Computed values

According to LDA, InScTi2Ag2 (I4mm) (remark: doubtful: it includes the strain energy of another functional's geometry) has a formation energy per atom of -0.1 eV atom⁻¹.